crystal & symmetry & case & functional & remark & result & lab value \\
\hline
t-hafnium(IV) oxide (100) & - & 5.3 Å film & PBE0@PBE & doubtful: the cell's symmetry or starting geometry may have kept it from a lower structure & computed direct band gap 4.981 eV & bulk HfO2 (phase not stated): smallest direct gap 5.9 eV \\
Zr6C5 & C2/m & neutral C vacancy (site 3 of 3), 33-atom cell, C-rich & PET-MAD-S 1.6 (machine-learned potential) & - & formation energy E$_f$ 2.5 eV & - \\